{"compound": "ordered Zr₀.₅Ti₀.₅N", "space_group": "P3m1", "system": "W replacing Zr, 1 of 9 replaced", "method": "DFT (PBEsol)", "length of lattice vector a [Å]": 3.027, "lattice parameter c [Å]": 5.261, "mean distance between the dopant and its 6 nearest neighbours [Å]": 2.156, "ΔV_atom/V_atom [%]": -1.067}
{"compound": "ZrVC₂", "space_group": "R-3m", "method": "DFT (PBEsol)", "formation energy [eV per atom]": -0.63}